[GGA-PBE] MoTeO6 (space group Pmn2_1) (remark: doubtful: it includes the strain energy of another functional's geometry): formation energy = -0.96 eV atom⁻¹